{"compound": "initially clean a-HfO2 carrying 2.5 HCl per square nanometre", "system": "recoil ejection of Hf from the surface, kick along the outward normal to the Hf atom, which has 5 Hf-O and 2 Hf-Cl bonds to the surface and lies 1.56 Å below the highest atom, 1.19 nm² cell at 0 K, one trajectory after a recoil of 19.06 eV, the departing fragment being the kicked atoms with any ligands that hung on them, less any that have broken away", "method": "r2SCAN molecular dynamics", "remark": "may be off, as the trajectory didn't conserve energy well; a learned potential made the glass", "retarding force on the leaving fragment at 131.8 fs [eV/Å]": 1.33, "retarding force on the leaving fragment at 185.8 fs [eV/Å]": -0.91, "retarding force on the leaving fragment at 230.8 fs [eV/Å]": -1.75, "retarding force on the leaving fragment at 263.33 fs [eV/Å]": 0.19, "retarding force on the leaving fragment at 305.67 fs [eV/Å]": 1.10}
{"compound": "second activated complex formed as water breaks the Si–N bond of Si(NHSiH3)2(NH2)-NHSiH3 (a cluster mimicking silicon nitride) with the help of NH3 in an aqueous medium", "system": "3 further explicit waters, etchant at 1 mol/L, associative path; at this point: H transfer", "method": "B3LYP-D4/C-PCM", "Si–N(leaving group) distance [Å]": 1.785, "modulus of the imaginary frequency ωi [1/cm]": 930}